Calculated properties

Within DFT (r2SCAN), La5CuPb3 (P63/mcm) is found to have a magnetic moment of 0.21 μB/atom.
Sr23RhHf4O32 (Amm2) was studied in DFT (r2SCAN), where its magnetic moment equals 0.00 μB/atom.
Within DFT (r2SCAN), Sr3P4 (Fdd2) is found to have a magnetic moment of 0.00 μB/atom.
ScRuP (P-62m) was studied in DFT (r2SCAN), where its magnetic moment equals 0.00 μB/atom.
Within r2SCAN+rVV10, SrCd11Zn4Se16 (I-42m) is found to have a magnetic moment of 0.00 μB/atom.
Within DFT (r2SCAN), Nb6V7 (R-3m) is found to have a magnetic moment of 0.00 μB/atom.
Within r2SCAN+rVV10, BiF3 (Pnma) is found to have a magnetic moment of 0.00 μB/atom.
Within DFT (r2SCAN), UPu6O12 (R-3) is found to have a magnetic moment of 1.58 μB/atom.
Ti6PtBi (Pm-3) was studied in DFT (r2SCAN) (remark: the magnetic order is undecided), where its magnetic moment equals 0.00 μB/atom.
Within DFT (r2SCAN), Pt3Zn2 (P-3m1) is found to have a magnetic moment of 0.00 μB/atom.
Within r2SCAN+rVV10, La5Ge3N (Pnma) is found to have a magnetic moment of 0.00 μB/atom.
Cu2Mg(PO4)2 (P1) was studied in r2SCAN+U+rVV10, where its magnetic moment equals 0.00 μB/atom.
Within DFT (r2SCAN), Y2Cd (I4/mmm) is found to have a magnetic moment of 0.00 μB/atom.
FeCo4 (I4/m) was studied in DFT (r2SCAN), where its magnetic moment equals 2.01 μB/atom. Experiment gives Fe0.2Co0.8 (alloy) a saturation moment per atom of 1.95 μB.
Within DFT (r2SCAN), LaCu5Si3 (Cmcm) is found to have a magnetic moment of 0.00 μB/atom.
Within r2SCAN+U, Sr5Cr5O14 (R-3m) is found to have a magnetic moment of 0.00 μB/atom.
LiGdCu4 (F-43m) was studied in DFT (r2SCAN), where its magnetic moment equals 0.00 μB/atom.
Within hybrid DFT (HSE06), La3ScO6 (R-3) is found to have a magnetic moment of 0.00 μB/atom.
Ba3In2 (C2/c) was studied in r2SCAN+rVV10, where its magnetic moment equals 0.00 μB/atom.
Within DFT (r2SCAN), Fe5Co6Al (Immm) is found to have a magnetic moment of 2.07 μB/atom.
SrO3 (Aea2) was studied in DFT (r2SCAN), where its magnetic moment equals 0.00 μB/atom.
Within r2SCAN+rVV10, BiSeS5 (P1) is found to have a magnetic moment of 0.00 μB/atom.
Within r2SCAN+rVV10, Bi3TeS6 (P-1) is found to have a magnetic moment of 0.00 μB/atom.
Within r2SCAN+rVV10, Ag18Bi5TaSe18 (P1) is found to have a magnetic moment of 0.00 μB/atom.
Within DFT (r2SCAN), CoAl31O48 (R3) is found to have a magnetic moment of 0.00 μB/atom.
Rb3BiSe3 (P213) was studied in r2SCANh, where its magnetic moment equals 0.00 μB/atom.
Ca3PbSe4 (Pmmm) was studied in DFT (r2SCAN), where its magnetic moment equals 0.00 μB/atom.
Within DFT (r2SCAN), Hf5TiC5 (C2/m) is found to have a magnetic moment of 0.00 μB/atom.
Within DFT (r2SCAN), ordered CuIn0.5Al0.5S2 (I-42m) is found to have a magnetic moment of 0.00 μB/atom.
Within r2SCAN+rVV10, Si2BAs (R3m) is found to have a magnetic moment of 0.00 μB/atom.
Within DFT (r2SCAN), Ge (P43212) is found to have a magnetic moment of 0.00 μB/atom.
Within DFT (r2SCAN), ZrPd7As2 (I4/mmm) is found to have a magnetic moment of 0.00 μB/atom.